TiNi4Cd in F-43m, no. 216 by r2SCAN meta-GGA → magnetization M 0.0 μB/atom
Y5Sn3 in P63/mcm, no. 193 by r2SCAN meta-GGA → rigidity modulus 48 GPa, E 116 GPa